Computed values

A Cd-for-Ga substitution (CdGa) in a sheet of GaSF (1 out of 12) was studied in DFT (r2SCAN), where its lattice constant a equals 3.623 Å, its lattice constant b equals 5.117 Å, its height between the outermost atoms equals 4.440 Å, its mean distance from the doped site to its nearest neighbour equals 2.009 Å and its change in area per atom equals 0.826 %.
A two-dimensional crystal of Ge₂Si₁₀H₃ (H → Cl in the outermost H layer) was studied in sX-LDA, where its electron affinity equals 5.32 eV.
Within TM, Ge substituting for Sb in Nb2CSb (R-3m) (1 in 13) (remark: doubtful: it includes the strain energy of another functional's geometry) is found to have a substitution energy of -0.11 eV.
Within DFT (r2SCAN), EuMgAl3 (F222) is found to have a bulk modulus of 54 GPa.
Within DFT (PBEsol), a neutral vacant Cs site (VCs) in CsNa₂CuO₂ (I4/mmm) (calculated in a cell of 30 atoms) is found to have a net spin moment of the cell of 1 μB and a largest spin moment on one atom of 0.098 μB.
the Ba₅SnS₆ (010) surface (C2/m) (13.3 Å thick film) was studied in DFT (PBEsol), where its electron affinity equals 1.42 eV.
A neutral Sc antisite on the Bi site (ScBi) in a sheet of ScBiTe₃ (calculated in a cell of 35 atoms) was studied in N12 (remark: doubtful), where its electron affinity equals 4.24 eV.
Within HSE12s, Sr₂Au₃Al (Pmm2) is found to have a volume of 25.9 Å³/atom.
Within MS0, a vanadium-for-W substitution in Rh₂WO₆ (P4₂/mnm) (1 out of 4) is found to have a density of states within about 0.4 eV of the Fermi level of 0.262 states/eV per atom.
Within MACE-MPA-0+D3(BJ) (machine-learned potential), RbCdInI₅Br (P1) (remark: doubtful: it relaxed to a cell whose proportions differ from the given one's by over 8%) is found to have a bulk modulus of 13 GPa.
A Hf-for-Ca substitution (HfCa) in BaCaZnIn (F-43m) (1 out of 8) was studied in DFT-LDA (remark: doubtful), where its density of states within about 0.4 eV of the Fermi level equals 0.738 states/eV per atom.
Within r²SCAN+rVV10, the (100) surface of NbCoAl (Pnma) (12.1 Å film) is found to have a surface energy of 2.81 J/m2.
ScSiGeTaO₈ (I-4m2) was studied in vdW-DF2, where its hole mass (harmonic mean over directions) equals 2.977 m_e and its energy of mixing from ScSi2TaO8 and ScGe2TaO8 in the I-4m2 structure equals 11.34 meV/atom.
Pb3SSe2 (P-1) was studied in r²SCAN+SOC, where its calculated gap between filled and empty levels equals 0.144 eV.
L12 Ni3Sn (Pm-3m) was studied in WC, where its density of states within about 0.4 eV of the Fermi level equals 0.860 states/eV per atom.
Within DFT (r2SCAN), K₂AgAuS₂ (C2/m) is found to have a volume of 26.9 Å³/atom.
A Cu-for-Rh substitution (CuRh) in Nb₃Rh (Pm-3n) (1 out of 8) was studied in optB88-vdW (remark: doubtful: it includes the strain energy of another functional's geometry), where its substitution energy equals 1.44 eV.
Zn3Sn2SiO9 (C2) was studied in LMBJ, where its electron effective mass equals 0.50 m_e.
the RbAuSe (100) surface (Cmcm) (13.5 Å thick film) was studied in DFT (PBEsol), where its electron affinity equals 2.69 eV.
Ca₂Pt₂SiGe (P2₁) was studied in DFT (PBEsol), where its bulk modulus equals 85 GPa.
Within rVV10, PdCuBr₆ (C2/m) is found to have a magnetic moment of 0.06 μB/atom.
Within TASK, CuSbSe (Pnma) (remark: doubtful: the gap is so narrow that the bands may be inverted) is found to have an electron effective mass of 0.27 m_e.
AgCuGa₂Te₃Se (P1) was studied in DFT (r2SCAN), where its transverse speed of sound in a polycrystal equals 1.974 km/s and its elastic Debye temperature equals 217.9 K.
the BaO₃ (010) surface (Aea2) (3.6 Å thick film) was studied in r²SCAN+D3(BJ), where its ionization potential equals 4.68 eV.